First-principles data

compound, case, theory, isotropic hyperfine parameter A_iso of ¹⁴N [MHz], axial part b of the ¹⁴N hyperfine interaction (A∥ = a_iso + 2b) [MHz], quadrupolar coupling constant C_Q for nitrogen-14 [MHz], integrated spin magnetization in the atom's Voronoi volume [electrons]
AlN, "magnesium–vacancy complex (MgAl–VN), charge -1, spin 1/2, about Cs symmetry, nucleus: N with 3 Al at 1.85 Å and 1 Mg at 2.07 Å, 4.87 Å from the atom with the most spin", PBEsol on HSE06 geometries, 3.93, 0.34, -0.39, 0.009